Within DFT (r2SCAN), YScInN3 [Imm2] is found to have an electron band mass of 0.42 m_e. Ca2SbH [P-6m2] (P = 6 GPa) was studied in DFT (r2SCAN), where its electron band mass equals 1.07 m_e. Within DFT (PBEsol), KScZr2O6 [P4/mmm] (remark: doubtful) is found to have an electron band mass of 0.79 m_e. Ag2SnCl6 [Fm-3m] was studied in DFT (PBEsol), where its electron band mass equals 0.45 m_e. Within DFT (LDA), ScSbSeTe2 [Cm] (remark: doubtful) is found to have an electron band mass of 0.70 m_e. As measured, In2O3 (Ia-3) has an electron mass of 0.3 m_e (density-of-states). Within WC, rhombohedral In2O3 is found to have an electron band mass of 0.15 m_e. β-NaS (P = 6 GPa) was studied in PBE+D3(BJ), where its electron band mass equals 0.57 m_e. Within DFT (PBEsol), CaH12O6I2 [P321] is found to have an electron band mass of 0.37 m_e. Within DFT (r2SCAN), La3NbO7 [Cmcm] (remark: doubtful) is found to have an electron band mass of 1.51 m_e. ordered Cd0.5Zn0.5S [P-4m2] (+1% [110] uniaxial strain) was studied in DFT (LDA), where its electron band mass equals 0.14 m_e. Within PBE+D3(BJ), CuPO2H2 [C2/m] is found to have an electron band mass of 0.90 m_e. Within PBEsol+D3, Cd3Be3SSe5 [P3m1] is found to have an electron band mass of 0.15 m_e.